We ran r2SCAN+rVV10 on Pd₅Te₃ (P2) and found that its net spin moment is 0.00 μB/atom.
We ran r2SCAN+rVV10 on ZnGaSnSb₃ (C222) and found that its net spin moment is 0.00 μB/atom.
When HgTi₂Te₄ (Fd3̄m) is calculated with r2SCAN, the net spin moment is 0.28 μB/atom.
When SnSiO4 (I41/amd) is calculated with r2SCAN+rVV10, the net spin moment is 0.00 μB/atom.
We ran r2SCAN on U₂TiC₂ (C2/m) and found that its net spin moment is 0.12 μB/atom.
When Na₂TeI₆ (P2₁/c) is calculated with r2SCAN+rVV10, the net spin moment is 0.00 μB/atom.
We ran r2SCAN+rVV10 on Ag₄CoS₃ (R3̄) and found that its net spin moment is 0.00 μB/atom.
We ran r2SCAN on MgFeAl2 (Cmcm) and found that its net spin moment is 0.00 μB/atom.
When calcium arsenide (R3̄c) is calculated with r2SCAN, the net spin moment is 0.00 μB/atom.
When CuZr₂O₅ (Cc) is calculated with r2SCAN, the net spin moment is 0.00 μB/atom.
When Cu3Sb2 (P-3) is calculated with r2SCAN+rVV10, the net spin moment is 0.00 μB/atom.
When Hf₁₇Pd₆Cu₂ (I4/mmm) is calculated with PBEsol, the net spin moment is 0.00 μB/atom.
We ran optB86b-vdW on W₃As₄Se₁₂ (P31m) and found that its net spin moment is 0.00 μB/atom.
We ran r2SCAN on BaZrNbSe₅ (P1̄) (remark: the magnetic order is undecided) and found that its net spin moment is 0.01 μB/atom.
We ran r2SCAN on CsSrBr3 (Pnma) and found that its net spin moment is 0.00 μB/atom.
When Cs₃₁Ti₈O₃₁ (P1) is calculated with r2SCAN+U (remark: the magnetic order is undecided), the net spin moment is 0.01 μB/atom.
When K18SbP5 (P-6m2) is calculated with r2SCAN+rVV10, the net spin moment is 0.00 μB/atom.
When TlCuO₂ (R3̄m) is calculated with r2SCAN, the net spin moment is 0.00 μB/atom.
When Ba2Sr2BeO5 (Immm) is calculated with r2SCAN, the net spin moment is 0.00 μB/atom.
We ran r2SCAN+rVV10 on Mn₂Sc₂Se₅ (I4/mmm) (remark: the magnetic order is undecided) and found that its net spin moment is 0.06 μB/atom.
We ran r2SCAN on Ag2CrSi (P4mm) and found that its net spin moment is 0.03 μB/atom.
We ran r2SCAN+rVV10 on AgGeSiTe₄ (P2₁/c) and found that its net spin moment is 0.00 μB/atom.
When Fe₂AlMoO₆ (R3) is calculated with r2SCAN+U, the net spin moment is 0.00 μB/atom.
When Ge₃MoN₄ (R3̄m) is calculated with r2SCAN, the net spin moment is 0.00 μB/atom.
When RbKLiAlH₆ (R3̄m) is calculated with r2SCAN, the net spin moment is 0.00 μB/atom.
We ran r2SCAN+rVV10 on Sc2Sn2O5 (P21/c) and found that its net spin moment is 0.00 μB/atom.
When YFeSiO₅ (C2/c) is calculated with r2SCAN, the net spin moment is 0.00 μB/atom.
When copper titanate (Cc) is calculated with r2SCAN+U, the net spin moment is 0.00 μB/atom.
We ran r2SCAN on SrPbHf₂O₆ (R3) and found that its net spin moment is 0.00 μB/atom.
We ran r2SCAN+U on CoPd₂ZrO₆ (P1̄) and found that its net spin moment is 0.00 μB/atom.
We ran r2SCAN on CuMg₂AlTe₄ (I4̄) and found that its net spin moment is 0.00 μB/atom.
When Sc₂WCoOs₄B₂ (P4/mbm) is calculated with r2SCAN (remark: the magnetic order is undecided), the net spin moment is 0.00 μB/atom.